Calculated properties

| formula | symmetry | case | observed | functional | remark | result |
|---|---|---|---|---|---|---|
| TlCu<sub>3</sub>HfSe<sub>4</sub> | P-43m, #215 | - | - | DFT (PBE) | doubtful: it includes the strain energy of another functional's geometry | formation energy -0.44 eV/atom |
| boron antimonide | - | free-standing 2D crystal | - | DFT (PBEsol) | - | ionization potential 4.57 eV |
| Ni4ZnO5 | Immm | +2% biaxial strain in the (001) plane | - | SevenNet-0 (machine-learned potential) | - | energy relative to the unstrained cell 6.509 meV/atom; mean in-plane stress, positive in tension 5.486 GPa |
| In<sub>3</sub>GaAl<sub>2</sub>N<sub>6</sub> | P3m1, #156 | biaxial ε<sub>∥</sub> = +1.5%, (10-10) plane | - | PET-OMat-S (machine-learned potential) | - | energy relative to the unstrained cell 5.326 meV/atom; mean in-plane stress, positive in tension 4.136 GPa |
| Fe2Ru3Ni3 | Pmmm | +2.4% uniaxial strain along [010] | - | DFT (PBEsol) | - | volume 11.8 Å³/atom |
| NiIn<sub>4</sub> | Ccce, #68 | (001) biaxial strain, ε<sub>∥</sub> = +2%, ε<sub>⊥</sub> = 0 | - | SevenNet-l3i5 (machine-learned potential) | - | energy relative to the unstrained cell 5.297 meV/atom; mean in-plane stress, positive in tension 1.733 GPa |
| Hf<sub>3</sub>ZrO<sub>8</sub> | P1, #1 | - | - | DFT (PBEsol) | - | longest distance from Zr to its first shell of neighbours 2.244 Å |
| 15R-silicon carbide | - | biaxial ε<sub>∥</sub> = -0.5%, (0001) plane | unstrained SiC (6H, P63mc): hole mass 1 m_e (single overall value) | DFT (r2SCAN) | - | hole mass (harmonic mean over directions) 0.696 m_e; energy relative to the unstrained cell 1.022 meV/atom; mean in-plane stress, positive in tension -3.198 GPa |
| Mo2S3Se | - | sheet | - | DFT (PBEsol) | - | electron effective mass 0.52 m_e |
| Na<sub>3</sub>BiO<sub>4</sub> | Cmmm, #65 | biaxial ε<sub>∥</sub> = -0.8%, (001) plane | - | DFT (PBEsol) | without LO-TO splitting | highest zone-center phonon 558 cm-1 |
| FePd<sub>2</sub>PtNi<sub>4</sub> | P4mm, #99 | - | - | EAM (force field) | without LO-TO splitting | highest zone-center phonon 283 cm-1 |
| Bi4PO4Cl | C2/m | -3% biaxial strain in the (001) plane | - | MACE-MPA-0 (machine-learned potential) | - | energy relative to the unstrained cell 12.30 meV/atom; mean in-plane stress, positive in tension -3.361 GPa |